tetragonal ClPrTe (P4/nmm); mBEEF; volume per atom 28.3 Å³ per atom
Pt4In, (100) film, about 9 Å thick ({310} on the underlying cubic axes), with Pd for the outermost Pt; HSE; work function Φ 4.76 eV
(1 0 0)-oriented monoclinic CoNiRu surface (C2/m), film thickness 5.2 Å; r²SCAN; surface energy 2.50 J m⁻²
Fe2Co, (001) film, about 12 Å thick ({110} on the underlying cubic axes); vdW-DF-C09; net magnetic moment μ 2.30 μB per atom
monoclinic HfO7Sc2Si (Cm), O-site Se (site 3 of 5), 7.14% Se doping; r2SCAN+D3(BJ)-ATM; calculated width of the largest electronic gap close to EF 4.180 eV; calculated HOMO-LUMO energy gap ΔEHL 4.180 eV
(1 0 1)-oriented tetragonal Au4NiY5 surface (P4/mmm), film thickness 3.4 Å; HISS; D(E) averaged from about 0.2 eV below to about 0.2 eV above EF 0.995 states/eV per atom
HgTl, slab model of the (110) surface, ≈11 Å thick, Hg → Mg substitution at the outermost Hg sites; HSE; calculated energy band gap 0.00 eV
monoclinic Ag2B2S3Se (C2), S-site As (site 2 of 2), 1 in every 12 substituted; GGA-PBEsol; ΔE_sub 1.65 eV
trigonal Ba3PoSe2 (P-3m1); GGA-PBEsol; enthalpy of formation -1.88 eV atom⁻¹
(1 0 0)-oriented tetragonal Al2AsGaSb2 surface (I-4m2), film thickness 10.6 Å; PET-OMAD-S+D3(BJ) (machine-learned potential); surface energy 0.87 J m⁻²
tetragonal AuGa4Pd3Sr2 (P-4m2), Ga-site Zn (site 1 of 3), 1 in every 16 substituted; HSE; D(E) averaged from about 0.4 eV below to about 0.4 eV above EF 0.414 states/eV per atom
(1 0 0)-oriented tetragonal ordered GaAs0.8Sb0.2 surface (I-4), film thickness 9.1 Å; sX-LDA; calculated energy band gap 1.15 eV